H diffusion within the Σ5 symmetric tilt grain boundary with (310) boundary plane and [001] tilt axis in fcc Rh was studied in DFT (r2SCAN) (remark: this method missed its lab check), where its activation energy for migration of interstitial H along [001] equals 0.16 eV and its activation energy for migration of interstitial H along [1-30] equals 0.10 eV.